Calculated properties

We ran HSE06//r2SCAN+rVV10 on α-cristobalite SiO2(101) with 4.9 single silanols per nm², after replacing 4.9 OH per nm² by F (1.63 nm² cell) and found that its vacuum potential energy step change from the unmodified surface, relative to the deep-slab potential is 1.11 eV.

When the gas-phase dissociation Ti(OMe)3(SMe)⁺ → Ti(OMe)3 + SMe⁺ is calculated with ωB97M-V//ωB97X-D3(BJ) (remark: not checked against measurements), the reaction energy for dissociation at 0 K is 4.13 eV.

We ran DFT (r2SCAN) on Ni on Li's site in ferroelectric LiNbO3 (R3c) and found that its shortest Ni–O bond length, q = +3 is 1.87 Å, its off-center displacement of Ni (charge state +3) is 0.25 Å, its shortest Ni–O bond length, q = +1 is 2.03 Å, its off-center displacement of Ni (charge state +1) is 0.16 Å, its shortest Ni–O bond length, q = -1 is 1.83 Å and its off-center displacement of Ni (charge state -1) is 0.85 Å.

We ran DD-PBE0 on HSE06 geometries on Ge on Si's site next to Zn on Si's site in diamond cubic Si (Fd-3m) (charge 0, spin 1, about Cs symmetry, nucleus: Si with 3 Si at 2.35 to 2.36 Å and 1 Ge at 2.40 Å, 2.4 Å from the atom with the most spin, mean of 2 alike) (remark: the ground state is unsure; the isotropic part lacks core polarization) and found that its isotropic hyperfine interaction with the ²⁹Si nucleus is -1.47 MHz and its anisotropic ²⁹Si hyperfine constant b (A∥ = a + 2b) is -2.49 MHz.

When Ir/Ta(100) (single adatom) is calculated with r2SCAN+rVV10 (remark: this method missed its lab check on barriers), the lowest hopping diffusion barrier is 2.386 eV and the barrier for replacement of a surface-layer atom by the adatom (exchange process) is 2.034 eV.

We ran DFT (r2SCAN) on an O atom (bonded to 3 In and 1 Ga; 3.07 Å from the defect) at interstitial H (charge -1; as H on metal; nearest metals In at 1.8 Å, Ga at 2.2 Å, Ga at 2.7 Å, Zn at 3.1 Å and In at 3.1 Å) in amorphous 1:2:1 indium-gallium-zinc oxide (remark: not checked against measurements; a learned potential made the glass; usually not the lowest form at this charge; without the cell's charged background, about 0.2 eV higher per unit of positive charge; with the core hole its sign may differ) and found that its initial-state O 1s core-level binding energy shift relative to the O average in the defect-free film is 0.33 eV and its initial-state O 1s core-level shift (CLS) from the same atom's binding energy in the pristine structure is -0.14 eV.

When the reaction [C4H9O3P]H* + MoO2Cl2 → [C4H9O3P]MoO2Cl* + HCl at a full inhibitor layer of butylphosphonic acid (bound by BuPO3H2 + OH* → PC4H10O3* + H2O; 4.7 per nm²) on a-Ta2O5 (4.7 OH/nm²) (simulation cell cross-section 1.27 nm²) is calculated with r2SCAN+rVV10 (remark: one patch of a glass that a learned potential made; the slab has a lower form), the atoms-in-molecules (AIM) charge of the reacting O atom at the transition state is -1.50 e, the atoms-in-molecules (AIM) charge of the reacting H atom at the transition state is 0.36 e, the atoms-in-molecules (AIM) charge of the reacting Mo atom at the transition state is 2.65 e and the atoms-in-molecules (AIM) charge of the reacting Cl atom at the transition state is -0.31 e.

When a Ga atom (bonded to 4 O; 2.76 Å from the defect) at interstitial H (charge -1; as a hydroxyl; nearest metals In at 2.6 Å, Ga at 2.8 Å, Ga at 2.8 Å, In at 2.9 Å and Ga at 3.0 Å) in a-In-Ga-O (cation ratio In:Ga = 3:1) is calculated with LAK on r2SCAN geometries (remark: such values missed their lab check; a learned potential made the glass; it may ionize in a larger cell; metals trap two of the electrons, and in HSE06 such forms are almost never as stable as charge +1), the NQCC C_Q for Ga-71 is 18.4 MHz.

When the gas-phase ion-pair formation e⁻ + Si(iPr)Cl3 → Si(iPr)Cl2⁺ + Cl⁻ + e⁻ is calculated with r2SCAN-D4//ωB97X-D3(BJ) (remark: not checked against measurements), the thermochemical threshold E_th(0 K) is 8.29 eV.

When a free-standing (110) slab of monoclinic (P21/c) ZrO2 with 10 cation layers (bare surfaces) is calculated with one-shot HSE06 on r2SCAN+rVV10 orbitals and geometries (remark: not checked against measurements), the surface energy (mean of both faces) is 1.38 J/m^2 and the energy difference E − E_m (m: bulk monoclinic P21/c phase) is 330.7 meV per cation.

We ran r2SCAN+rVV10 on the reaction SiH2CH3* → SiH2* + CH3* (decomposition of an adsorbed fragment; the group's CH3 moves to a surface Ge atom that is two bonds from its site, and its Si atom bonds to a surface Ge atom that is two bonds from its site) at the two atoms of one dimer (Ge-SiH2CH3 and Ge-H) on otherwise clean silicon (001)-(2×1) surface whose top atomic layer is germanium (periodic surface cell, 2.36 nm²) (remark: not checked against measurements; a state with two lone dangling bonds may have a lower, spin-polarized form) and found that its Δ_rE is 0.12 eV.

When the gas-phase reaction Se(NHMe)2 → SeH(NHMe) + HN=CH2 is calculated with CCSD(T)//PBE0-D3(BJ) (remark: not checked against measurements), the reaction enthalpy at 298 K is 62.2 kJ/mol.